monoclinic HfO2, N on the O site next to interstitial Li (N_{O}–Li_{i}), lowest-energy configuration for each charge state
functional: HSE
remark: the pair may not be bound; its two charges lie on unlike sites or axes; not checked against measurements
(+2/0) charge transition level above the VBM at -1.5% hydrostatic volume change: 1.442 eV
(+2/0) charge transition level above the VBM at +1.5% hydrostatic volume change: 1.478 eV
ε(+2/0) − E_VBM at -2% biaxial (001) strain: 1.530 eV
thermodynamic transition level ε(+2/0) relative to the valence band maximum, uniaxial stress along [100] giving -1% strain: 1.487 eV
thermodynamic transition level ε(+2/0) relative to the valence band maximum, uniaxial stress along [100] giving +1% strain: 1.424 eV